Simulation summary

crystal; symmetry; functional; remark; bulk modulus [GPa]
SrLiSeF; P4/nmm; PBEsol; -; 50
Fe₅Zn; Cmmm; MACE-MPA-0 (machine-learned potential); -; 173
CaLaPt₂Si₄; Amm2; PBEsol; -; 117
Ti2TaNbCu2Al10; I4/mmm; MACE-MPA-0 (machine-learned potential); -; 143
La₄Pt₃Zn; Pmm2; PET-OMat-S (machine-learned potential); -; 69
LiPd₂Sb; Fm3̄m; PBEsol; -; 124
Mn₆Zn₇; R3̄m; MACE-MPA-0 (machine-learned potential); not the ground state; 62
RuPt₂CoGe₂; P6̄m2; MACE-MPA-0 (machine-learned potential); -; 205